Calculated properties

Ga-Zn-O in the amorphous phase (Ga:Zn at. ratio 1:2), O atom (bonded to 1 Ga and 2 Zn; 3.27 Å from the defect) at an O vacancy holding one H (charge -1; as H on metal; the missing O was bonded to 1 Ga and 2 Zn; nearest metals Zn at 1.4 Å, Ga at 1.6 Å, Zn at 2.3 Å, Zn at 3.2 Å and Zn at 3.3 Å) by LAK on r2SCAN geometries (remark: such values missed their lab check; a learned potential made the glass; metals trap two of the electrons, and in HSE06 such forms are almost never as stable as charge +1) → ¹⁷O quadrupolar coupling constant C_Q 2.64 MHz
amorphous indium gallium zinc oxide with an atomic ratio of In:Ga:Zn = 2:3:1, O atom (bonded to 2 In, 1 Ga and 1 Zn at 1.88 to 2.23 Å), undefected host, quenched structure no. 5 by LAK on r2SCAN geometries (remark: such values missed their lab check; a learned potential made the glass) → ¹⁷O quadrupolar coupling constant C_Q 4.32 MHz
Ga-Zn-O in the amorphous phase (Ga:Zn at. ratio 2:1), O atom (bonded to 2 Ga and 1 Zn at 1.80 to 1.93 Å), undefected host, quenched structure no. 4 by LAK on r2SCAN geometries (remark: such values missed their lab check; a learned potential made the glass) → ¹⁷O quadrupolar coupling constant C_Q 4.82 MHz
amorphous Ga-Zn oxide (Ga:Zn = 5:1), O atom (bonded to 3 Ga; 2.75 Å from the defect) at an O vacancy holding two H (charge +2; as one H on metal and a hydroxyl; the missing O was bonded to 3 Ga; nearest metals Ga at 1.8 Å, Ga at 2.0 Å, Ga at 2.2 Å, Ga at 3.1 Å and Zn at 3.6 Å) by LAK on r2SCAN geometries (remark: such values missed their lab check; a learned potential made the glass) → ¹⁷O quadrupolar coupling constant C_Q 4.78 MHz
Ga-Zn-O in the amorphous phase (Ga:Zn at. ratio 1:5), O atom (bonded to 1 Ga and 3 Zn; 2.99 Å from the defect) at an O vacancy (charge +2; the missing O was bonded to 1 Ga and 2 Zn; nearest metals Zn at 2.2 Å, Zn at 2.3 Å, Ga at 2.7 Å, Ga at 3.1 Å and Zn at 3.3 Å) by LAK on r2SCAN geometries (remark: such values missed their lab check; a learned potential made the glass; includes a lasting rearrangement of the glass; the sign means little, as η is near 1) → ¹⁷O quadrupolar coupling constant C_Q 3.09 MHz
amorphous indium gallium zinc oxide with an atomic ratio of In:Ga:Zn = 1:1:4, O atom (bonded to 1 In and 3 Zn; 3.54 Å from the defect) at an O vacancy (charge +2; the missing O was bonded to 1 Ga and 3 Zn; nearest metals Ga at 1.8 Å, Zn at 2.0 Å, Zn at 2.3 Å, Zn at 2.5 Å and Ga at 2.9 Å) by HSE06 on r2SCAN geometries (remark: such values missed their lab check; a learned potential made the glass) → ¹⁷O quadrupolar coupling constant C_Q -1.54 MHz
In-Ga-O in the amorphous phase (In:Ga at. ratio 2:1), O atom (bonded to 2 In and 1 Ga; 3.97 Å from the defect) at an O vacancy (charge 0; the missing O was bonded to 4 In; nearest metals In at 1.8 Å, In at 2.1 Å, In at 2.3 Å, In at 2.7 Å and Ga at 3.7 Å) by r2SCAN meta-GGA (remark: such values missed their lab check; a learned potential made the glass) → ¹⁷O quadrupolar coupling constant C_Q 5.17 MHz, ηQ 0.31
amorphous In-Zn oxide (In:Zn = 2:1), O atom (bonded to 1 In and 3 Zn; 3.88 Å from the defect) at interstitial H (charge -1; as a hydroxyl; nearest metals Zn at 2.4 Å, Zn at 2.6 Å, In at 2.7 Å, In at 2.8 Å and In at 2.8 Å) by HSE06 on r2SCAN geometries (remark: such values missed their lab check; a learned potential made the glass; it may ionize in a larger cell; metals trap two of the electrons, and in HSE06 such forms are almost never as stable as charge +1) → ¹⁷O quadrupolar coupling constant C_Q 1.27 MHz
In-Ga-O in the amorphous phase (In:Ga at. ratio 3:1), O atom (bonded to 3 In and 1 Ga; 3.50 Å from the defect) at an O vacancy (charge 0; the missing O was bonded to 3 In; nearest metals In at 1.6 Å, In at 2.2 Å, In at 2.6 Å, In at 2.8 Å and Ga at 3.0 Å) by HSE06 on r2SCAN geometries (remark: such values missed their lab check; a learned potential made the glass) → ¹⁷O quadrupolar coupling constant C_Q 2.02 MHz
In-Ga-O in the amorphous phase (In:Ga at. ratio 1:5), O atom (bonded to 1 In and 2 Ga; 2.52 Å from the defect) at interstitial H (charge -1; as H on metal; nearest metals In at 1.7 Å, Ga at 2.3 Å, Ga at 2.7 Å, Ga at 2.9 Å and Ga at 3.0 Å) by LAK on r2SCAN geometries (remark: such values missed their lab check; a learned potential made the glass; usually not the lowest form at this charge; includes a lasting rearrangement of the glass; the sign means little, as η is near 1) → ¹⁷O quadrupolar coupling constant C_Q -4.84 MHz
In-Ga-O in the amorphous phase (In:Ga at. ratio 1:1), O atom (bonded to 1 In and 2 Ga; 3.07 Å from the defect) at interstitial H (charge -1; as H on metal; nearest metals In at 1.7 Å, Ga at 2.7 Å, In at 2.8 Å, Ga at 2.8 Å and Ga at 3.4 Å) by HSE06 on r2SCAN geometries (remark: such values missed their lab check; a learned potential made the glass; usually not the lowest form at this charge) → ¹⁷O quadrupolar coupling constant C_Q 5.76 MHz
amorphous indium gallium zinc oxide with an atomic ratio of In:Ga:Zn = 1:4:1, O atom (bonded to 3 Ga; 3.18 Å from the defect) at interstitial H (charge -1; as a hydroxyl; nearest metals Ga at 2.5 Å, Ga at 2.6 Å, In at 2.8 Å, Ga at 2.8 Å and Ga at 3.6 Å) by LAK on r2SCAN geometries (remark: such values missed their lab check; a learned potential made the glass; metals trap two of the electrons, and in HSE06 such forms are almost never as stable as charge +1) → ¹⁷O quadrupolar coupling constant C_Q 4.46 MHz
amorphous-phase Ga2O3, O atom (bonded to 3 Ga; 3.84 Å from the defect) at an O vacancy holding two H (charge 0; as two H on metals; the missing O was bonded to 3 Ga; nearest metals Ga at 1.9 Å, Ga at 2.2 Å, Ga at 2.6 Å, Ga at 2.7 Å and Ga at 2.9 Å) by r2SCAN meta-GGA (remark: such values missed their lab check; a learned potential made the glass) → ¹⁷O quadrupolar coupling constant C_Q 5.34 MHz, ηQ 0.17
amorphous indium gallium zinc oxide with an atomic ratio of In:Ga:Zn = 5:1:6, O atom (bonded to 2 In and 2 Zn; to 2 In and 1 Zn without the defect; 2.60 Å from the defect) at interstitial H (charge +1; as a hydroxyl; nearest metals Zn at 2.2 Å, In at 2.5 Å, Zn at 2.5 Å, In at 2.5 Å and In at 2.6 Å) by HSE06 on r2SCAN geometries (remark: such values missed their lab check; a learned potential made the glass) → ¹⁷O quadrupolar coupling constant C_Q -2.52 MHz
amorphous-phase In2O3, O atom (bonded to 5 In; 2.48 Å from the defect) at an O vacancy holding two H (charge +2; as one H on metal and a hydroxyl; the missing O was bonded to 3 In; nearest metals In at 2.2 Å, In at 2.3 Å, In at 2.4 Å, In at 3.2 Å and In at 3.2 Å) by r2SCAN meta-GGA (remark: such values missed their lab check; a learned potential made the glass) → ¹⁷O quadrupolar coupling constant C_Q -2.79 MHz, ηQ 0.33
amorphous-phase InGaZnO4, O atom (bonded to 1 In and 2 Zn; 3.78 Å from the defect) at an O vacancy holding one H (charge -1; as H on metal; the missing O was bonded to 2 Ga and 1 Zn; nearest metals Ga at 1.5 Å, Ga at 1.5 Å, Zn at 2.0 Å, Zn at 3.8 Å and In at 3.8 Å) by HSE06 on r2SCAN geometries (remark: such values missed their lab check; a learned potential made the glass; metals trap two of the electrons, and in HSE06 such forms are almost never as stable as charge +1) → ¹⁷O quadrupolar coupling constant C_Q 5.25 MHz
amorphous indium gallium zinc oxide with an atomic ratio of In:Ga:Zn = 1:3:2, O atom (bonded to 1 In, 1 Ga and 2 Zn; 3.89 Å from the defect) at interstitial H (charge +1; as a hydroxyl; nearest metals Zn at 2.5 Å, Zn at 2.5 Å, In at 2.6 Å, In at 2.7 Å and In at 2.8 Å) by r2SCAN meta-GGA (remark: such values missed their lab check; a learned potential made the glass) → ¹⁷O quadrupolar coupling constant C_Q 4.25 MHz, ηQ 0.59
In-Zn-O in the amorphous phase (In:Zn at. ratio 1:5), O atom (bonded to 1 In and 3 Zn; 2.85 Å from the defect) at interstitial H (charge -1; as H on metal; nearest metals Zn at 1.6 Å, Zn at 1.7 Å, Zn at 2.9 Å, Zn at 3.2 Å and Zn at 3.2 Å) by r2SCAN meta-GGA (remark: such values missed their lab check; a learned potential made the glass; usually not the lowest form at this charge; includes a lasting rearrangement of the glass) → ¹⁷O quadrupolar coupling constant C_Q -2.14 MHz, ηQ 0.85
amorphous indium gallium zinc oxide with an atomic ratio of In:Ga:Zn = 4:1:1, O atom (bonded to 1 In and 2 Ga; 3.75 Å from the defect) at interstitial H (charge -1; as H on metal; nearest metals Ga at 1.6 Å, Zn at 1.8 Å, In at 2.5 Å, Zn at 2.7 Å and Ga at 3.1 Å) by HSE06 on r2SCAN geometries (remark: such values missed their lab check; a learned potential made the glass; usually not the lowest form at this charge; includes a lasting rearrangement of the glass) → ¹⁷O quadrupolar coupling constant C_Q 6.03 MHz
amorphous indium gallium zinc oxide with an atomic ratio of In:Ga:Zn = 2:1:3, O atom (bonded to 3 In at 2.10 to 2.23 Å), undefected host, quenched structure no. 3 by LAK on r2SCAN geometries (remark: such values missed their lab check; a learned potential made the glass) → ¹⁷O quadrupolar coupling constant C_Q 2.10 MHz
In-Zn-O in the amorphous phase (In:Zn at. ratio 1:3), O atom (bonded to 1 In and 3 Zn; 2.52 Å from the defect) at interstitial H (charge -1; as H on metal; nearest metals Zn at 1.6 Å, Zn at 1.7 Å, In at 3.0 Å, Zn at 3.0 Å and In at 3.1 Å) by LAK on r2SCAN geometries (remark: such values missed their lab check; a learned potential made the glass; the structure isn't a minimum in HSE06; usually not the lowest form at this charge) → ¹⁷O quadrupolar coupling constant C_Q -0.33 MHz
In-Ga-O in the amorphous phase (In:Ga at. ratio 1:2), O atom (bonded to 2 In and 1 Ga at 1.82 to 2.21 Å), undefected host, quenched structure no. 8 by LAK on r2SCAN geometries (remark: such values missed their lab check; a learned potential made the glass) → ¹⁷O quadrupolar coupling constant C_Q 4.94 MHz
amorphous In-Ga-Zn oxide (In:Ga:Zn = 10:1:1), O atom (bonded to 2 In and 1 Ga at 1.89 to 2.19 Å), defect-free, quenched sample 5 by LAK on r2SCAN geometries (remark: such values missed their lab check; a learned potential made the glass) → ¹⁷O quadrupolar coupling constant C_Q 4.47 MHz
amorphous In-Ga-Zn oxide (In:Ga:Zn = 2:1:1), O atom (bonded to 2 In and 1 Zn at 1.96 to 2.10 Å), defect-free, quenched sample 8 by r2SCAN with semicore states (remark: such values missed their lab check; a learned potential made the glass) → ¹⁷O quadrupolar coupling constant C_Q 5.77 MHz
In-Zn-O in the amorphous phase (In:Zn at. ratio 1:1), O atom (bonded to 3 In and 1 Zn; 3.98 Å from the defect) at interstitial H (charge +1; as a hydroxyl; nearest metals Zn at 2.5 Å, Zn at 2.5 Å, In at 2.7 Å, In at 3.0 Å and In at 3.0 Å) by r2SCAN meta-GGA (remark: such values missed their lab check; a learned potential made the glass; the sign means little, as η is near 1) → ¹⁷O quadrupolar coupling constant C_Q -1.13 MHz, ηQ 0.92
In-Zn-O in the amorphous phase (In:Zn at. ratio 5:1), O atom (bonded to 4 In at 2.12 to 2.26 Å), undefected host, quenched structure no. 4 by r2SCAN with semicore states (remark: such values missed their lab check; a learned potential made the glass) → ¹⁷O quadrupolar coupling constant C_Q 2.09 MHz
amorphous indium gallium zinc oxide with an atomic ratio of In:Ga:Zn = 3:1:1, O atom (of a hydroxyl; neighbours In at 2.21 Å (which has 6 O), In at 2.23 Å (6 O), In at 2.29 Å (6 O); H at 0.972 Å; 0.97 Å from the defect) at interstitial H (charge +1; as a hydroxyl; nearest metals In at 2.6 Å, In at 2.6 Å, In at 2.6 Å, Ga at 2.7 Å and In at 2.8 Å) by HSE06 on r2SCAN geometries (remark: such values missed their lab check; a learned potential made the glass; includes a lasting rearrangement of the glass) → ¹⁷O quadrupolar coupling constant C_Q -6.15 MHz, ηQ 0.67
amorphous indium gallium zinc oxide with an atomic ratio of In:Ga:Zn = 1:1:2, O atom (bonded to 1 Ga and 3 Zn; 3.00 Å from the defect) at an O vacancy with one H 3.1 Å away (charge -1; as H on metal; the missing O was bonded to 1 In, 1 Ga and 2 Zn; the metals nearest to the vacant site are In at 1.7 Å, In at 2.1 Å, Zn at 2.2 Å, Ga at 2.7 Å and Zn at 3.2 Å) by HSE06 on r2SCAN geometries (remark: such values missed their lab check; a learned potential made the glass; metals trap two of the electrons, and in HSE06 such forms are almost never as stable as charge +1; includes a lasting rearrangement of the glass) → ¹⁷O quadrupolar coupling constant C_Q 2.07 MHz
Ga-Zn-O in the amorphous phase (Ga:Zn at. ratio 1:1), O atom (bonded to 3 Ga at 1.83 to 1.89 Å), undefected host, quenched structure no. 7 by r2SCAN with semicore states (remark: such values missed their lab check; a learned potential made the glass) → ¹⁷O quadrupolar coupling constant C_Q 5.00 MHz
amorphous indium gallium zinc oxide with an atomic ratio of In:Ga:Zn = 1:3:6, O atom (bonded to 2 Ga and 1 Zn; 2.85 Å from the defect) at an O vacancy (charge +2; the missing O was bonded to 1 Ga and 2 Zn; nearest metals Zn at 2.3 Å, Zn at 2.4 Å, Zn at 2.9 Å, Ga at 3.0 Å and Ga at 3.1 Å) by HSE06 on r2SCAN geometries (remark: such values missed their lab check; a learned potential made the glass; includes a lasting rearrangement of the glass) → ¹⁷O quadrupolar coupling constant C_Q 4.43 MHz